Simulation summary

With r²SCAN-D4/SMD//B3LYP-D4, we obtain for the aqueous ScCl2(H2O)-OSc(OH)2(H2O) + H3PO4 reaction (Sc–O cleavage, Sc2O3 cluster model) (plus 3 explicit H2O, etchant conc. 1 M, route beginning with attachment of the incoming group to the metal) (remark: this method missed its lab check; includes the metal's uptake of water; the metal may hold too few waters; forms with a further bridge, which can be much lower, were left out) a Gibbs energy of the reactant complex relative to the separated reactants (25 °C) of -110.4 kJ/mol, a Gibbs energy of the first transition state relative to the separated reactants (Sc-O forms, 25 °C) of -99.4 kJ/mol, a Gibbs energy of the first intermediate relative to the separated reactants (with the bond whole and a new group other than water on the metal, 25 °C) of -153.2 kJ/mol, a Gibbs energy of the second intermediate relative to the separated reactants (with the bond whole and a new group other than water on the metal, 25 °C) of -126.2 kJ/mol, a Gibbs energy of the third transition state relative to the separated reactants (Sc-O breaks, 25 °C) of -116.0 kJ/mol and a Gibbs energy of the product complex relative to the separated reactants (25 °C) of -132.3 kJ/mol.

Calculations on the etch step (*Ge)GeI3 → *GeI + GeI2(g) (GeI2 leaving; once the site has reacted with 2 HI) on Ge(111) with one H bonded to every outermost Ge atom (1.25 nm² surface cell) with HSE06-D3(BJ)//r²SCAN+rVV10 (remark: r2SCAN+rVV10 missed its lab check on barriers; the saddle may be that of another motion) yield an activation barrier of 0.66 eV, a reverse barrier (from an intermediate) of 0.46 eV and an overall barrier (largest rise from any state to a later one, desorption included) of 1.09 eV.

With r2SCAN meta-GGA, we obtain for Sb-site Sn in GaSb (defect charge of -1) a distance from Sn to Ga (the 4 nearest Ga) of 2.60 Å and a stretching force constant between Sn and Ga (the 4 nearest Ga) of 6.3 eV/Å².

With RPBE on r²SCAN+rVV10 geometries, we obtain for Ga adatom on a free-standing 1T-ZrS2 monolayer with a nearest-neighbour S divacancy across the layer, one vacancy in the top and one in the bottom face (remark: the same calculation in r2SCAN+rVV10 missed its lab check; the empty opening is metastable) a binding energy (at its deepest site, against the free atom, positive if bound) of 1.82 eV and an energy relative to an adatom on the pristine sheet (at its deepest site) of 0.25 eV.

With r²SCAN+rVV10, we obtain for the reaction CH3* + H* → CH4(g) (recombinative desorption) at two bonded surface atoms (Ga-CH3 and N-H) on otherwise clean GaN(10-10) under −1.5% in-plane strain (1.28 nm² surface cell) a zero-point correction to the activation barrier of -0.15 eV and a zero-point correction to the reaction energy (to the separated products) of -0.08 eV.

With ωB97X-D3(BJ), we obtain for the reactant complex (RC) of the protolysis ReCl5(g) + H2O2(g) → Re(OOH)Cl4(g) + HCl(g) (triplet state) an entropy at 298 K and 1 bar relative to the separated reactants of -156.5 J/(mol K), a total Hirshfeld charge on the first reactant's atoms of -0.15 e and a net spin population on the first reactant's atoms of 1.99.

With transition-state theory on RPBE with r²SCAN+rVV10's prefactor, we obtain for a single Nb adatom at a close-packed step of Mo(110) (remark: the same calculation in r2SCAN+rVV10 missed its lab check on barriers; the prefactor is assumed, and may be tenfold off) a rate per path of descending the step by exchange (25 °C) of 4.4 s⁻¹, a rate per path of descending the step by exchange (100 °C) of 940 s⁻¹, a rate per path of descending the step by exchange (250 °C) of 430000 s⁻¹ and a rate per path of descending the step by exchange (400 °C) of 1.3e+07 s⁻¹.

With r²SCAN with a full core hole, we obtain for an O atom (neighbours Ga at 1.89 Å (which has 4 O), Ga at 1.93 Å (4 O), Ga at 1.98 Å (4 O); 2.02 Å from the defect) at an O vacancy (charge +2; the missing O was bonded to 3 Ga; nearest metals Ga at 2.3 Å, Ga at 2.3 Å, Ga at 2.5 Å, Ga at 3.1 Å and Ga at 3.1 Å) in Ga2O3 with an amorphous structure (spectral broadening 1 eV, measured ZnO peak used as the energy calibration standard) (remark: not checked against measurements; a learned potential made the glass) a peak cross-section of the O K-edge absorption (1st of 3 peaks) of 1.42 Mb, a peak cross-section of the O K-edge absorption (2nd of 3 peaks) of 1.09 Mb and a peak cross-section of the O K-edge absorption (3rd of 3 peaks) of 0.40 Mb.

Calculations on the aqueous Si(CH2SiH3)(OH)2-NHSiH3 + H2F3⁻ reaction (Si–N cleavage, SiCN cluster model) (extra explicit waters: 3, etchant: 1 M, mechanism: associative) with LC-ωPBE-D3(BJ)/SMD//B3LYP-D4 (remark: this method missed its lab check) yield a Gibbs energy of the reactant complex relative to the separated reactants (25 °C) of 33.1 kJ/mol, a Gibbs energy of the first transition state relative to the separated reactants (Si-F forms, 25 °C) of 61.2 kJ/mol, a Gibbs energy of the intermediate relative to the separated reactants (adduct, 25 °C) of 5.3 kJ/mol and a Gibbs energy of the product complex relative to the separated reactants (25 °C) of -29.9 kJ/mol.

With LAK on r²SCAN geometries, we obtain for an O atom (bonded to 2 In and 1 Ga; 3.93 Å from the defect) at interstitial H (charge +1; as a hydroxyl; nearest metals Ga at 2.4 Å, In at 2.6 Å, Ga at 3.1 Å, Ga at 3.2 Å and In at 3.2 Å) in amorphous In-Ga oxide (In:Ga = 1:2) (remark: such values missed their lab check; a learned potential made the glass; includes a lasting rearrangement of the glass) a quadrupole coupling C_Q of ¹⁷O of 6.30 MHz.

Calculations on gaseous Ir(PF3)3 (name: tris(trifluorophosphine)iridium) with G0W0@ωB97X-D3(BJ)//ωB97X-D3(BJ) (remark: not checked against measurements) yield a binding energy of occupied level 1 (counted from the highest, with levels of like energy grouped) of 8.0 eV, a binding energy of occupied level 2 (counted from the highest, with levels of like energy grouped) of 9.0 eV, a binding energy of occupied level 3 (counted from the highest, with levels of like energy grouped) of 9.4 eV, a binding energy of occupied level 4 (counted from the highest, with levels of like energy grouped) of 9.7 eV, a binding energy of occupied level 5 (counted from the highest, with levels of like energy grouped) of 10.0 eV and a binding energy of occupied level 6 (counted from the highest, with levels of like energy grouped) of 10.9 eV.

With HSE06 on r²SCAN geometries, we obtain for an extra Ru atom in amorphous Ge2As3Se5 (charge -1, Fermi level at mid-gap, mean over cells' lowest sites) (remark: not checked against measurements; a learned potential made the glass; the guest binds to a flaw of the glass in some cells; the glass settled further in some cells) a solution energy (against a free Ru atom) of -5.32 eV.